Relaxed structures from a DFT study of N on O's site next to S on O's site in Ga2O3 (C2/m)

They can include metastable forms and reference structures, such as a clean host or a free molecule. Learned potentials proposed many of the starting structures, and made any amorphous part.

A periodic cell (Ga68NO100S, charge +3), relaxed in HSE06:
170
Lattice="-3.3664 -4.563 -11.2802 -1.3865 -12.168 5.6401 -10.8923 6.084 -5.6401" pbc="T T T"
Ga -13.571 -1.524 -15.244
Ga -13.598 1.505 -15.243
O -13.119 -4.538 -13.496
O -13.095 -1.51 -13.484
O -13.104 1.534 -13.485
Ga -10.218 -3.028 -12.944
Ga -10.156 0.013 -12.937
O -9.25 -4.564 -12.668
O -9.202 -1.526 -12.638
Ga -13.468 -6.063 -12.336
Ga -13.42 -3.034 -12.329
Ga -13.311 0.014 -12.311
O -5.375 -4.502 -11.658
O -11.582 -6.083 -11.649
O -11.55 -3.034 -11.645
O -11.5 0.001 -11.637
O -7.463 -6.044 -11.032
O -13.648 -7.612 -10.917
O -13.627 -4.551 -10.935
O -7.41 -3.102 -10.882
O -13.586 -1.546 -10.909
Ga -5.467 -6.067 -10.646
Ga -5.541 -2.863 -10.421
Ga -11.738 -10.649 -10.207
Ga -11.773 -7.621 -10.234
Ga -11.747 -4.562 -10.242
Ga -11.681 -1.551 -10.228
Ga -11.683 1.518 -10.232
O -9.843 -7.654 -9.982
O -9.822 -4.54 -9.952
O -9.767 -1.541 -9.898
O -9.786 1.505 -9.894
Ga -8.931 -6.1 -9.812
O -3.77 -6.112 -9.821
Ga -8.812 -9.13 -9.591
Ga -8.784 -3.058 -9.6
Ga -8.787 -0.012 -9.62
O -12.053 -12.164 -9.05
O -12.07 -9.13 -9.064
O -12.046 -6.088 -9.09
O -12.046 -3.058 -9.069
O -5.92 -1.515 -9.113
O -12.043 -0.021 -9.097
O -12.027 3.041 -9.084
O -5.983 -4.95 -8.684
S -6.575 -6.445 -8.472
N -8.116 -6.231 -8.056
O -8.333 -12.146 -7.869
O -8.281 -9.119 -7.83
O -8.296 -3.082 -7.831
O -8.336 -0.01 -7.841
Ga -11.537 -0.057 -7.353
Ga -5.493 -10.598 -7.332
Ga -11.566 -9.122 -7.307
Ga -11.592 -6.095 -7.319
Ga -11.558 -3.085 -7.306
Ga -5.479 -1.489 -7.329
Ga -11.527 3.01 -7.347
O -4.482 -9.065 -7.089
O -10.561 -7.596 -7.056
O -10.534 -4.608 -7.064
O -4.482 -12.109 -7.042
O -10.567 -10.63 -7.01
Ga -5.292 -4.502 -6.954
O -4.414 -2.963 -7.026
O -10.567 -1.567 -7.019
O -10.609 1.481 -6.979
O -10.656 4.567 -6.935
Ga -5.317 -7.517 -6.784
O -4.308 -6.024 -6.786
Ga -8.694 -13.652 -6.747
Ga -8.666 -10.645 -6.682
Ga -2.488 -3.014 -6.687
Ga -8.662 -1.528 -6.685
Ga -8.682 1.508 -6.676
Ga -8.701 -7.652 -6.619
Ga -8.663 -4.536 -6.621
O -6.798 -13.639 -6.078
O -6.795 -10.622 -5.995
O -12.902 -9.118 -6.01
O -12.924 -6.085 -6.026
O -12.917 -3.072 -6.021
O -6.792 -1.529 -6.004
O -6.807 1.532 -5.99
O -6.787 -4.592 -5.904
O -6.829 -7.609 -5.795
O -8.838 -12.17 -5.29
O -8.861 -9.124 -5.25
O -8.858 -6.077 -5.302
O -8.839 -3.05 -5.264
O -2.689 -1.516 -5.292
O -8.861 0.009 -5.272
O -8.882 3.048 -5.255
O -2.668 -4.53 -5.248
Ga -6.967 -12.108 -4.598
Ga -13.087 -7.605 -4.617
Ga -6.959 0.011 -4.593
Ga -6.973 3.049 -4.57
Ga -6.993 -9.111 -4.487
Ga -6.964 -3.038 -4.539
Ga -6.997 -6.086 -4.445
O -5.068 -12.175 -4.285
O -5.048 -9.108 -4.296
O -11.182 -7.605 -4.279
O -11.179 -4.553 -4.292
O -5.031 -3.076 -4.281
O -11.192 -1.512 -4.288
O -5.042 -0.009 -4.27
O -5.129 -15.241 -4.227
O -5.041 -6.105 -4.203
O -11.254 1.545 -4.239
Ga -4.092 -13.702 -3.979
Ga -4.078 -10.651 -3.997
Ga -10.211 -9.13 -3.961
Ga -10.211 -6.078 -3.986
Ga -4.014 -4.585 -3.957
Ga -10.2 -3.03 -3.98
Ga -4.048 -1.533 -4.017
Ga -10.208 0.01 -3.985
Ga -4.009 -7.623 -3.947
O -7.318 -10.638 -3.402
O -7.338 -4.552 -3.372
O -7.315 -1.512 -3.445
O -7.303 1.527 -3.433
O -7.365 -7.598 -3.324
O -3.582 -13.684 -2.226
O -3.607 -10.657 -2.228
O -9.797 -9.122 -2.177
O -3.576 -7.639 -2.192
O -9.806 -6.084 -2.196
O -3.601 -4.581 -2.169
O -9.767 -3.024 -2.202
O -3.571 -1.531 -2.235
O -3.607 1.527 -2.216
Ga -6.893 -1.511 -1.673
Ga -6.837 -10.638 -1.626
Ga -6.845 -7.604 -1.575
Ga -6.865 -4.56 -1.603
O -5.854 -12.163 -1.382
O -5.843 -9.121 -1.359
O -5.879 -3.026 -1.382
O -5.853 -6.072 -1.328
O -12.007 -4.525 -1.348
Ga -3.936 -12.171 -1.069
Ga -3.929 -9.161 -1.053
Ga -3.957 -6.141 -1.082
Ga -3.993 -3.047 -1.096
Ga -3.997 0.015 -1.122
Ga -10.092 -7.6 -1.02
Ga -10.093 -4.552 -1.048
O -2.034 -6.152 -0.444
O -8.233 -4.581 -0.35
O -2.012 -3.098 -0.361
O -8.212 -7.598 -0.322
O -4.095 -10.653 0.346
O -4.088 -7.595 0.351
O -10.289 -6.099 0.386
O -4.038 -4.471 0.436
Ga -2.152 -4.762 0.83
Ga -2.198 -10.66 1.008
Ga -2.207 -7.662 1.03
O -6.432 -9.12 1.372
O -6.433 -6.073 1.375
Ga -5.446 -10.646 1.635
Ga -5.444 -7.597 1.641
O -2.533 -12.167 2.178
O -2.554 -9.145 2.179
O -2.543 -6.078 2.157
Ga -2.03 -12.136 3.915
Ga -2.057 -9.078 3.928

A periodic cell (Ga68NO100S, charge +1), relaxed in HSE06:
170
Lattice="-3.3664 -4.563 -11.2802 -1.3865 -12.168 5.6401 -10.8923 6.084 -5.6401" pbc="T T T"
Ga -13.561 -1.509 -15.256
Ga -13.576 1.517 -15.275
O -13.089 -4.561 -13.48
O -13.104 -1.519 -13.486
O -13.128 1.499 -13.506
Ga -10.208 -3.044 -12.938
Ga -10.197 -0.012 -12.937
O -9.22 -4.565 -12.65
O -9.211 -1.53 -12.648
Ga -13.432 -6.077 -12.315
Ga -13.427 -3.042 -12.326
Ga -13.442 -0.007 -12.323
O -5.405 -4.576 -11.656
O -11.546 -6.089 -11.618
O -11.549 -3.05 -11.638
O -11.547 -0.011 -11.644
O -13.6 -7.609 -10.894
O -7.465 -6.09 -10.924
O -13.591 -4.579 -10.909
O -7.458 -3.059 -10.92
O -13.596 -1.53 -10.919
Ga -11.71 1.501 -10.253
Ga -11.704 -10.643 -10.22
Ga -11.709 -7.606 -10.223
Ga -5.576 -6.087 -10.245
Ga -11.707 -4.569 -10.218
Ga -5.574 -3.044 -10.238
Ga -11.713 -1.535 -10.233
O -3.655 -6.086 -9.968
O -9.797 -4.583 -9.905
O -9.803 -1.571 -9.91
O -9.771 1.452 -9.891
O -9.809 -7.614 -9.845
Ga -8.805 -9.135 -9.63
Ga -8.805 -6.097 -9.631
Ga -8.798 -3.076 -9.624
Ga -8.799 -0.083 -9.616
O -12.052 -12.16 -9.071
O -5.913 -7.605 -9.084
O -5.911 -4.572 -9.086
O -12.055 -3.052 -9.067
O -5.915 -1.525 -9.081
O -12.046 -0.005 -9.08
O -12.053 3.029 -9.075
O -12.021 -9.113 -9.038
O -12.022 -6.103 -9.037
O -8.346 -12.179 -7.853
O -8.387 -9.122 -7.844
O -8.388 -6.1 -7.844
O -8.344 -3.047 -7.847
O -8.341 -0.011 -7.84
Ga -5.427 -10.661 -7.313
Ga -11.626 -9.164 -7.262
Ga -5.425 -7.616 -7.319
Ga -11.633 -6.05 -7.26
Ga -5.446 -4.567 -7.313
Ga -11.59 -3.032 -7.293
Ga -5.473 -1.518 -7.303
Ga -11.593 0.002 -7.303
Ga -11.583 3.039 -7.294
O -10.561 4.566 -7.135
O -4.444 -12.181 -7.017
O -10.598 -10.66 -6.991
O -4.446 -9.137 -7.019
O -4.46 -6.089 -7.024
O -10.604 -4.553 -6.988
O -4.478 -3.038 -7.023
O -10.6 -1.514 -7.01
O -10.597 1.522 -7.016
Ga -8.682 -13.699 -6.69
Ga -8.662 -10.671 -6.701
Ga -8.627 -7.611 -6.691
Ga -8.671 -4.554 -6.697
Ga -2.586 -3.072 -6.726
Ga -8.688 -1.526 -6.682
Ga -8.694 1.502 -6.658
N -10.691 -7.605 -6.523
O -6.792 -13.704 -6.01
O -6.761 -10.683 -6.018
O -13.027 -9.203 -6.026
O -6.773 -7.611 -6.023
O -13.032 -6.006 -6.022
O -6.774 -4.541 -6.013
O -6.804 -1.515 -5.996
O -6.809 1.528 -5.995
O -8.842 -12.194 -5.276
O -8.736 -9.215 -5.286
O -8.74 -6.001 -5.282
O -2.731 -4.583 -5.281
O -8.854 -3.02 -5.269
O -2.822 -1.518 -5.279
O -8.859 0.011 -5.269
O -8.857 3.058 -5.281
S -11.079 -7.605 -4.857
Ga -6.955 -12.175 -4.601
Ga -6.897 -9.138 -4.605
Ga -13.381 -7.603 -4.551
Ga -6.9 -6.073 -4.601
Ga -6.978 -3.042 -4.594
Ga -6.982 0.01 -4.583
Ga -6.963 3.047 -4.587
O -5.048 -15.211 -4.276
O -5.045 -12.169 -4.268
O -5.02 -9.122 -4.284
O -5.025 -6.089 -4.268
O -5.077 -3.062 -4.258
O -11.198 -1.472 -4.267
O -5.081 0.025 -4.264
O -11.188 1.542 -4.273
O -11.162 -4.494 -4.245
Ga -4.067 -13.691 -3.972
Ga -4.052 -10.652 -3.991
Ga -4.031 -7.606 -3.974
Ga -4.051 -4.561 -3.978
Ga -10.196 -2.959 -3.964
Ga -4.162 -1.516 -3.962
Ga -10.198 0.034 -3.968
Ga -9.976 -9.358 -3.941
Ga -9.978 -5.851 -3.935
O -7.29 -7.605 -3.455
O -7.308 -10.645 -3.438
O -7.32 -4.567 -3.425
O -7.298 -1.519 -3.427
O -7.32 1.533 -3.428
O -3.618 -13.685 -2.195
O -3.621 -10.624 -2.218
O -9.705 -9.139 -2.18
O -3.596 -7.598 -2.2
O -9.702 -6.064 -2.174
O -3.601 -4.556 -2.205
O -9.718 -3.031 -2.191
O -3.608 -1.521 -2.217
O -3.598 1.515 -2.209
Ga -6.858 -10.635 -1.658
Ga -6.844 -7.595 -1.673
Ga -6.845 -4.556 -1.651
Ga -6.848 -1.519 -1.649
O -5.878 -12.159 -1.376
O -5.864 -9.117 -1.378
O -5.855 -6.077 -1.375
O -11.978 -4.564 -1.374
O -5.86 -3.038 -1.347
Ga -3.981 -12.133 -1.081
Ga -3.938 -3.04 -1.051
Ga -3.937 0 -1.052
Ga -3.95 -9.114 -1.043
Ga -10.059 -7.602 -1.021
Ga -3.94 -6.077 -1.05
Ga -10.076 -4.538 -1.007
O -2.048 -9.112 -0.361
O -8.183 -7.596 -0.364
O -2.047 -6.072 -0.369
O -2.041 -3.034 -0.376
O -8.18 -4.555 -0.337
O -4.127 -10.62 0.363
O -4.103 -7.595 0.36
O -10.234 -6.078 0.367
O -4.099 -4.556 0.359
Ga -2.213 -10.625 1.028
Ga -2.218 -7.593 1.042
Ga -2.207 -4.562 1.039
O -6.445 -9.118 1.374
O -6.43 -6.086 1.372
Ga -5.456 -10.636 1.661
Ga -5.445 -7.608 1.654
O -2.55 -12.153 2.207
O -2.542 -9.12 2.201
O -2.554 -6.075 2.202
Ga -2.078 -12.161 3.985
Ga -2.082 -9.129 3.976

A periodic cell (Ga68NO100S, charge -1), relaxed in HSE06:
170
Lattice="-3.3664 -4.563 -11.2802 -1.3865 -12.168 5.6401 -10.8923 6.084 -5.6401" pbc="T T T"
Ga -13.559 1.514 -15.231
O -13.099 -4.56 -13.493
O -13.11 -1.52 -13.484
O -13.111 1.5 -13.467
Ga -10.196 -3.033 -12.934
Ga -10.218 0.014 -12.935
O -9.243 -4.562 -12.613
O -9.242 -1.498 -12.62
Ga -13.443 -6.081 -12.333
Ga -13.44 -3.045 -12.334
Ga -13.459 -0.012 -12.307
O -11.555 -6.08 -11.651
O -11.554 -3.038 -11.647
O -11.556 -0.01 -11.636
O -5.445 -4.571 -11.512
O -13.596 -7.597 -10.921
O -7.484 -6.096 -10.885
O -13.608 -4.561 -10.937
O -7.476 -3.037 -10.883
O -13.613 -1.529 -10.917
Ga -11.715 -10.646 -10.226
Ga -11.715 -7.595 -10.227
Ga -5.608 -6.086 -10.188
Ga -11.713 -4.567 -10.241
Ga -5.609 -3.055 -10.181
Ga -11.711 -1.527 -10.239
Ga -11.713 1.5 -10.236
O -9.802 -7.611 -9.904
O -3.672 -6.082 -9.885
O -9.802 -4.559 -9.898
O -9.798 -1.523 -9.894
O -9.784 1.506 -9.914
Ga -8.81 -9.127 -9.62
Ga -8.83 -6.084 -9.598
Ga -8.817 -3.045 -9.598
Ga -8.801 -0.009 -9.614
O -12.056 -12.165 -9.07
O -12.05 -9.126 -9.081
O -5.912 -7.621 -9.071
O -12.021 -6.077 -9.092
O -12.046 -3.041 -9.089
O -5.9 -1.513 -9.067
O -12.047 -0.016 -9.072
O -12.022 3.01 -9.11
O -5.962 -4.578 -9.022
O -8.352 -12.163 -7.851
O -8.34 -9.126 -7.849
O -8.339 -6.083 -7.835
O -8.335 -3.037 -7.832
O -8.335 0.002 -7.842
Ga -5.452 -10.66 -7.316
Ga -11.572 -9.119 -7.315
Ga -5.462 -7.625 -7.294
Ga -11.625 -6.077 -7.284
Ga -5.479 -4.587 -7.268
Ga -11.564 -3.033 -7.324
Ga -5.422 -1.518 -7.289
Ga -11.576 0.008 -7.303
Ga -11.6 3.05 -7.334
O -4.464 -12.18 -7.034
O -10.595 -10.647 -7.02
O -4.463 -9.139 -7.02
O -10.583 -7.605 -7.033
O -4.48 -6.104 -6.999
O -10.581 -4.551 -7.032
O -4.493 -3.073 -7.029
O -10.581 -1.51 -7.019
O -10.594 1.532 -7.015
O -10.567 4.528 -6.927
Ga -8.707 -13.671 -6.668
Ga -8.683 -10.645 -6.697
Ga -8.695 -7.604 -6.687
Ga -8.695 -4.561 -6.679
Ga -2.584 -3.054 -6.697
Ga -8.669 -1.516 -6.679
Ga -8.677 1.518 -6.677
O -6.8 -13.7 -6.023
O -6.796 -10.653 -6.019
O -12.926 -9.184 -6.039
O -6.809 -7.61 -6.006
N -12.966 -6.084 -6.009
O -6.815 -4.57 -5.977
O -6.779 -1.513 -6.001
O -6.777 1.516 -6.003
O -8.846 -12.174 -5.276
O -8.85 -9.141 -5.278
O -8.862 -6.085 -5.273
O -2.725 -4.604 -5.271
O -8.84 -3.025 -5.272
O -2.783 -1.652 -5.345
O -8.832 0.009 -5.278
O -8.83 3.031 -5.259
Ga -13.057 -7.639 -4.769
Ga -6.953 -12.176 -4.611
Ga -6.971 -9.129 -4.597
Ga -6.98 -6.08 -4.59
Ga -6.957 -3.037 -4.582
Ga -6.926 0.003 -4.594
Ga -6.945 3.037 -4.58
O -5.067 -15.239 -4.273
O -5.046 -12.174 -4.31
O -5.062 -9.115 -4.305
O -5.066 -6.082 -4.268
O -5.058 -3.047 -4.253
O -11.166 -1.505 -4.285
O -5.021 0 -4.269
O -11.173 1.528 -4.277
O -11.165 -7.623 -4.237
O -11.164 -4.546 -4.243
Ga -4.077 -13.708 -4.021
Ga -4.076 -10.641 -4.021
Ga -10.186 -9.142 -3.969
Ga -4.073 -7.6 -3.991
Ga -10.206 -6.084 -3.974
Ga -4.066 -4.563 -3.978
Ga -10.185 -3.027 -3.977
Ga -4.027 -1.527 -3.977
Ga -10.18 0.01 -3.988
Ga -10.193 3.05 -3.983
O -7.287 -10.657 -3.444
O -7.326 -7.602 -3.445
O -7.323 -4.562 -3.429
O -7.291 -1.512 -3.434
O -7.283 1.518 -3.429
O -3.628 -13.735 -2.26
O -3.623 -10.608 -2.265
O -9.714 -9.135 -2.195
O -3.619 -7.593 -2.219
O -9.744 -6.085 -2.192
O -3.614 -4.569 -2.201
O -9.716 -3.031 -2.205
O -3.725 -1.556 -2.157
O -3.728 1.552 -2.159
Ga -6.818 -10.656 -1.664
Ga -6.864 -7.594 -1.673
Ga -6.857 -4.567 -1.66
Ga -6.838 -1.524 -1.659
O -5.813 -12.168 -1.39
O -5.881 -9.103 -1.411
O -5.867 -6.083 -1.376
O -11.954 -4.528 -1.302
O -5.883 -3.057 -1.345
Ga -3.864 -12.169 -1.11
Ga -3.97 -9.115 -1.075
Ga -10.049 -7.616 -1.034
Ga -3.946 -6.086 -1.05
Ga -10.05 -4.549 -1.043
Ga -3.964 -3.059 -1.021
Ga -3.964 -0.003 -1.026
O -2.031 -9.063 -0.413
O -8.185 -7.597 -0.356
O -2.036 -6.068 -0.375
O -8.191 -4.57 -0.357
O -2.046 -3.037 -0.375
O -4.168 -10.513 0.287
O -4.103 -7.563 0.349
O -10.244 -6.087 0.383
O -4.101 -4.56 0.363
Ga -2.165 -10.609 0.863
Ga -2.198 -7.583 1.026
Ga -2.193 -4.556 1.025
O -6.433 -9.119 1.38
O -6.434 -6.082 1.371
Ga -5.408 -10.643 1.658
Ga -5.439 -7.604 1.651
O -2.517 -9.092 2.155
O -2.536 -6.067 2.189
S -3.025 -12.165 2.352
Ga -2.101 -9.137 3.933
Ga -2.007 -12.168 4.263

A periodic cell (Ga68NO100S, charge +3), relaxed in DD-r2SCAN (26.5% exact exchange):
170
Lattice="-3.3153 -4.5262 -11.2031 -1.3831 -12.0698 5.6015 -10.7797 6.0349 -5.6015" pbc="T T T"
Ga -13.405 -1.514 -15.134
Ga -13.43 1.491 -15.134
O -12.96 -4.505 -13.401
O -12.936 -1.5 -13.387
O -12.945 1.521 -13.389
Ga -10.105 -3.006 -12.853
Ga -10.044 0.01 -12.846
O -9.138 -4.529 -12.58
O -9.091 -1.516 -12.551
Ga -13.317 -6.018 -12.249
Ga -13.27 -3.014 -12.242
Ga -13.161 0.012 -12.224
O -11.449 -6.036 -11.563
O -5.302 -4.458 -11.576
O -11.42 -3.011 -11.558
O -11.368 0 -11.548
O -7.371 -5.991 -10.943
O -13.482 -4.516 -10.861
O -13.503 -7.551 -10.844
O -7.324 -3.074 -10.809
O -13.445 -1.533 -10.835
Ga -5.394 -6.001 -10.556
Ga -5.469 -2.84 -10.348
Ga -11.646 -7.561 -10.164
Ga -11.623 -4.524 -10.17
Ga -11.557 -1.537 -10.156
Ga -11.56 1.506 -10.156
Ga -11.611 -10.565 -10.138
O -9.735 -7.595 -9.911
O -9.718 -4.498 -9.881
O -3.706 -6.064 -9.754
O -9.662 -1.526 -9.825
O -9.682 1.492 -9.819
Ga -8.836 -6.048 -9.745
Ga -8.683 -0.011 -9.55
Ga -8.71 -9.06 -9.523
Ga -8.682 -3.03 -9.535
O -11.933 -12.068 -8.985
O -11.95 -9.058 -9.002
O -11.924 -6.04 -9.026
O -11.929 -3.032 -9.004
O -5.855 -1.506 -9.049
O -11.927 -0.021 -9.03
O -11.909 3.017 -9.015
O -5.909 -4.956 -8.665
S -6.518 -6.438 -8.401
N -8.044 -6.178 -7.987
O -8.234 -12.047 -7.812
O -8.183 -9.043 -7.773
O -8.192 -3.059 -7.781
O -8.236 -0.012 -7.785
Ga -5.433 -10.514 -7.278
Ga -11.457 -9.052 -7.255
Ga -11.478 -6.048 -7.267
Ga -11.443 -3.062 -7.254
Ga -5.42 -1.478 -7.277
Ga -11.423 -0.057 -7.298
Ga -11.418 2.986 -7.287
O -4.425 -12.012 -6.993
O -10.456 -10.545 -6.963
O -4.421 -8.998 -7.034
O -10.456 -7.539 -7.004
O -10.422 -4.573 -7.017
O -4.363 -2.946 -6.989
O -10.453 -1.556 -6.973
Ga -5.236 -4.475 -6.937
O -10.498 1.469 -6.929
O -10.542 4.529 -6.89
O -4.253 -5.977 -6.754
Ga -8.599 -13.541 -6.696
Ga -5.248 -7.463 -6.715
Ga -8.573 -10.559 -6.632
Ga -8.617 -7.594 -6.561
Ga -8.566 -4.509 -6.584
Ga -2.456 -2.992 -6.636
Ga -8.568 -1.52 -6.637
Ga -8.588 1.494 -6.626
O -6.719 -13.525 -6.029
O -12.77 -9.047 -5.959
O -12.792 -6.036 -5.977
O -12.783 -3.047 -5.973
O -6.714 -1.52 -5.958
O -6.718 -10.536 -5.945
O -6.707 -4.562 -5.877
O -6.729 1.517 -5.942
O -6.757 -7.553 -5.747
O -8.749 -12.072 -5.254
O -8.768 -6.031 -5.262
O -2.66 -1.506 -5.256
O -8.775 -9.056 -5.213
O -2.639 -4.495 -5.215
O -8.747 -3.031 -5.235
O -8.77 0.006 -5.238
O -8.789 3.021 -5.221
Ga -6.894 -12.013 -4.565
Ga -12.96 -7.545 -4.581
Ga -6.888 0.01 -4.559
Ga -6.922 -9.041 -4.451
Ga -6.89 -3.014 -4.515
Ga -6.901 3.023 -4.537
Ga -6.926 -6.041 -4.416
O -4.994 -9.034 -4.259
O -11.069 -4.517 -4.257
O -11.08 -1.501 -4.254
O -5.072 -15.122 -4.192
O -5.013 -12.079 -4.249
O -11.073 -7.544 -4.243
O -4.988 -6.06 -4.178
O -4.978 -3.051 -4.248
O -4.99 -0.01 -4.232
O -11.138 1.532 -4.202
Ga -4.028 -10.567 -3.966
Ga -10.104 -6.03 -3.955
Ga -10.089 -3.007 -3.953
Ga -3.999 -1.522 -3.981
Ga -10.098 0.008 -3.954
Ga -4.04 -13.594 -3.947
Ga -10.107 -9.057 -3.928
Ga -3.956 -7.562 -3.91
Ga -3.968 -4.549 -3.927
O -7.249 -10.556 -3.374
O -7.263 -4.515 -3.354
O -7.248 -1.503 -3.421
O -7.238 1.512 -3.406
O -7.298 -7.539 -3.298
O -3.537 -13.576 -2.206
O -3.562 -10.571 -2.21
O -9.692 -9.051 -2.159
O -3.53 -7.574 -2.169
O -9.701 -6.036 -2.179
O -3.554 -4.542 -2.153
O -9.661 -3.002 -2.187
O -3.525 -1.518 -2.212
O -3.56 1.517 -2.198
Ga -6.83 -1.5 -1.662
Ga -6.774 -10.553 -1.611
Ga -6.78 -7.541 -1.561
Ga -6.8 -4.52 -1.594
O -5.794 -12.067 -1.371
O -5.816 -3 -1.371
O -5.783 -9.048 -1.349
O -5.792 -6.02 -1.321
O -11.889 -4.488 -1.339
Ga -3.896 -12.074 -1.057
Ga -3.915 -6.085 -1.065
Ga -3.946 -3.022 -1.08
Ga -3.953 0.017 -1.109
Ga -3.888 -9.086 -1.041
Ga -9.993 -7.541 -1.012
Ga -9.993 -4.517 -1.039
O -2.011 -6.099 -0.429
O -8.131 -7.538 -0.314
O -8.15 -4.544 -0.346
O -1.994 -3.065 -0.342
O -4.061 -10.568 0.343
O -4.053 -7.534 0.35
O -10.191 -6.05 0.38
O -4.006 -4.442 0.429
Ga -2.134 -4.716 0.835
Ga -2.181 -10.573 1.004
Ga -2.188 -7.598 1.025
O -6.377 -9.048 1.369
O -6.378 -6.028 1.37
Ga -5.393 -10.561 1.628
Ga -5.39 -7.538 1.634
O -2.529 -6.027 2.148
O -2.523 -12.068 2.166
O -2.542 -9.07 2.167
Ga -2.023 -12.038 3.89
Ga -2.049 -9.005 3.903

A periodic cell (Ga68NO100S, charge +1), relaxed in DD-r2SCAN (26.5% exact exchange):
170
Lattice="-3.3153 -4.5262 -11.2031 -1.3831 -12.0698 5.6015 -10.7797 6.0349 -5.6015" pbc="T T T"
Ga -13.414 1.504 -15.167
Ga -13.399 -1.497 -15.148
O -12.931 -4.527 -13.386
O -12.945 -1.509 -13.391
O -12.97 1.487 -13.411
Ga -10.091 -3.021 -12.848
Ga -10.081 -0.013 -12.846
O -9.106 -4.53 -12.565
O -9.098 -1.519 -12.562
Ga -13.279 -6.029 -12.228
Ga -13.274 -3.019 -12.238
Ga -13.288 -0.008 -12.235
O -5.329 -4.539 -11.571
O -11.414 -3.027 -11.552
O -11.412 -0.012 -11.558
O -11.412 -6.042 -11.533
O -7.376 -6.042 -10.851
O -13.453 -7.548 -10.821
O -13.443 -4.543 -10.836
O -7.369 -3.035 -10.847
O -13.447 -1.519 -10.846
Ga -11.58 -7.545 -10.152
Ga -5.505 -6.039 -10.173
Ga -5.503 -3.021 -10.167
Ga -11.583 -1.524 -10.161
Ga -11.579 1.488 -10.18
Ga -11.575 -10.559 -10.148
Ga -11.578 -4.533 -10.147
O -3.604 -6.038 -9.894
O -9.699 -7.554 -9.772
O -9.687 -4.547 -9.833
O -9.693 -1.56 -9.837
O -9.66 1.44 -9.818
Ga -8.698 -9.062 -9.561
Ga -8.697 -6.048 -9.563
Ga -8.691 -3.052 -9.555
Ga -8.692 -0.084 -9.548
O -11.928 -12.063 -9.006
O -11.898 -9.04 -8.975
O -5.847 -7.544 -9.02
O -11.899 -6.055 -8.973
O -5.846 -4.536 -9.022
O -11.931 -3.028 -9.002
O -5.851 -1.513 -9.017
O -11.922 -0.006 -9.015
O -11.931 3.003 -9.01
O -8.244 -12.081 -7.797
O -8.283 -9.048 -7.789
O -8.283 -6.051 -7.789
O -8.241 -3.022 -7.791
O -8.238 -0.01 -7.784
Ga -5.365 -10.577 -7.262
Ga -5.361 -7.556 -7.268
Ga -5.384 -4.531 -7.262
Ga -5.413 -1.506 -7.252
Ga -11.474 0.001 -7.25
Ga -11.507 -9.09 -7.211
Ga -11.514 -6.002 -7.21
Ga -11.471 -3.009 -7.241
Ga -11.464 3.014 -7.243
O -10.445 4.528 -7.086
O -4.385 -12.085 -6.97
O -4.386 -9.065 -6.971
O -4.4 -6.04 -6.977
O -4.42 -3.013 -6.977
O -10.483 -1.503 -6.962
O -10.481 1.509 -6.968
O -10.481 -10.574 -6.943
O -10.487 -4.518 -6.941
Ga -8.565 -10.586 -6.653
Ga -2.547 -3.047 -6.676
Ga -8.585 -13.59 -6.642
Ga -8.529 -7.55 -6.641
Ga -8.574 -4.518 -6.649
Ga -8.591 -1.513 -6.634
Ga -8.597 1.49 -6.609
N -10.576 -7.544 -6.477
O -6.712 -13.594 -5.963
O -6.681 -10.598 -5.971
O -12.89 -9.129 -5.979
O -6.69 -7.55 -5.976
O -12.895 -5.959 -5.975
O -6.693 -4.504 -5.966
O -6.725 -1.503 -5.949
O -6.729 1.514 -5.947
O -8.641 -9.141 -5.253
O -8.75 -12.095 -5.242
O -8.645 -5.953 -5.249
O -2.695 -4.548 -5.246
O -8.763 -2.998 -5.234
O -2.787 -1.507 -5.246
O -8.767 0.009 -5.234
O -8.765 3.032 -5.246
S -10.958 -7.544 -4.814
Ga -6.88 -12.077 -4.568
Ga -6.82 -9.065 -4.574
Ga -6.823 -6.026 -4.57
Ga -6.904 -3.019 -4.561
Ga -6.907 0.009 -4.55
Ga -6.888 3.022 -4.554
Ga -13.243 -7.542 -4.52
O -4.994 -15.089 -4.242
O -4.99 -12.072 -4.233
O -4.962 -9.049 -4.249
O -4.967 -6.042 -4.233
O -11.048 -4.46 -4.21
O -5.022 -3.04 -4.223
O -11.085 -1.46 -4.233
O -5.025 0.024 -4.23
O -11.075 1.529 -4.238
Ga -3.999 -10.567 -3.961
Ga -4.015 -13.581 -3.942
Ga -9.86 -9.286 -3.908
Ga -3.976 -7.546 -3.943
Ga -9.863 -5.801 -3.902
Ga -3.997 -4.525 -3.948
Ga -10.087 -2.935 -3.935
Ga -4.109 -1.506 -3.934
Ga -10.088 0.034 -3.938
O -7.24 -10.558 -3.412
O -7.221 -7.545 -3.43
O -7.252 -4.533 -3.4
O -7.229 -1.508 -3.401
O -7.252 1.519 -3.402
O -3.571 -13.575 -2.178
O -3.572 -10.539 -2.2
O -9.598 -9.066 -2.16
O -3.547 -7.538 -2.182
O -9.595 -6.016 -2.154
O -3.552 -4.521 -2.188
O -9.612 -3.009 -2.175
O -3.559 -1.51 -2.202
O -3.549 1.502 -2.192
Ga -6.78 -7.535 -1.659
Ga -6.794 -10.549 -1.645
Ga -6.78 -4.521 -1.639
Ga -6.784 -1.508 -1.637
O -5.817 -12.062 -1.368
O -5.802 -9.044 -1.37
O -5.793 -6.029 -1.367
O -11.858 -4.528 -1.364
O -5.797 -3.015 -1.34
Ga -3.94 -12.036 -1.069
Ga -3.907 -9.042 -1.033
Ga -9.959 -7.541 -1.011
Ga -3.897 -6.029 -1.04
Ga -9.975 -4.503 -0.997
Ga -3.895 -3.017 -1.042
Ga -3.894 -0.002 -1.043
O -2.023 -9.039 -0.353
O -8.1 -7.536 -0.354
O -2.022 -6.023 -0.359
O -2.016 -3.01 -0.368
O -8.096 -4.519 -0.329
O -4.089 -10.534 0.359
O -4.065 -7.534 0.356
O -10.138 -6.03 0.364
O -4.061 -4.519 0.355
Ga -2.191 -10.54 1.024
Ga -2.199 -7.533 1.037
Ga -2.188 -4.525 1.033
O -6.386 -9.046 1.37
O -6.371 -6.038 1.368
Ga -5.39 -7.548 1.646
Ga -5.4 -10.551 1.652
O -2.537 -12.055 2.194
O -2.527 -9.047 2.189
O -2.54 -6.026 2.19
Ga -2.068 -12.063 3.958
Ga -2.072 -9.056 3.951
